Calculated properties

LaAu3(CN)6·3H2O (P63/mcm) | r2SCAN+rVV10 | rms vibrational amplitude of lanthanum along a single axis at T = 0 K: 0.036 Å | rms vibrational amplitude of gold along a single axis at T = 0 K: 0.041 Å | rms vibrational amplitude of carbon along a single axis at T = 0 K: 0.068 Å | rms vibrational amplitude of oxygen along a single axis at T = 0 K: 0.088 Å | rms vibrational amplitude of nitrogen along a single axis at T = 0 K: 0.077 Å | rms vibrational amplitude of hydrogen along a single axis at T = 0 K: 0.163 Å
β-PbO$_2$ | r2SCAN+SOC (remark: The undoped crystal's own electrons and holes change the coefficient by 10 μV/K or more up to 10²⁰ per cm³ at 300 K, up to 10²¹ at 600 K and up to 10²¹ at 900 K, and the second set's often at heavier doping and lower temperature too. Those values, of which some even have their sign reversed, hang on the overlap, and on giving electrons and holes the same relaxation time. r2SCAN can close a real gap) | equilibrium electron-hole pair density of the undoped crystal at room temperature: 5.8e+19 per cm³ | equilibrium electron-hole pair density of the undoped crystal at 600 K: 1.1e+20 per cm³ | equilibrium electron-hole pair density of the undoped crystal at 900 K: 1.7e+20 per cm³
ZnIn$_2$TeS$_3$ (P1), positive charge carriers (holes) | r2SCAN+SOC | thermopower at 900 K for a doping level of 1e+18 cm⁻³: 682 uV/K | thermopower at 900 K for a doping level of 1e+19 cm⁻³: 484 uV/K | thermopower at 900 K for a doping level of 1e+20 cm⁻³: 293 uV/K | thermopower at 900 K for a doping level of 1e+21 cm⁻³: 130 uV/K
VW$_3$Se$_8$ (vanadium tungsten selenide) (P$\bar{6}$m2), at 600 K | r2SCAN+rVV10 | median mean free path (MFP) of heat-conducting phonons: 60 nm | κ-weighted median phonon speed: 2.6 km s⁻¹ | median phonon lifetime (heat-carrying modes): 20 ps
MgCN$_2$ (R$\bar{3}$m) | DFT (r2SCAN) | ε$_s$: 8
Ba2La2Se5 (Cmce) | r2SCAN+rVV10 | rms vibrational amplitude of barium along a single axis at T = 0 K: 0.040 Å | rms vibrational amplitude of lanthanum along a single axis at T = 0 K: 0.037 Å | rms vibrational amplitude of selenium along a single axis at T = 0 K: 0.045 Å
AlTe (P63/mmc), at 600 K | r2SCAN+rVV10 | median phonon group velocity (heat-carrying modes, minimum-κ direction): 0.88 km s⁻¹ | median τ of heat-carrying phonons along the direction of lowest κ: 30 ps
Mg$_3$MnS$_4$ (magnesium manganese sulfide) (P2/c) | DFT (r2SCAN) | root-mean-square displacement of magnesium atoms along a at 298 K: 0.095 Å | square root of the b-axis mean-square displacement of Mg at 298 K: 0.095 Å | r.m.s. amplitude of thermal vibration of Mg along the c-axis at T = 298 K: 0.095 Å | root-mean-square displacement of manganese atoms along a at 298 K: 0.100 Å | square root of the b-axis mean-square displacement of Mn at 298 K: 0.100 Å | r.m.s. amplitude of thermal vibration of Mn along the c-axis at T = 298 K: 0.103 Å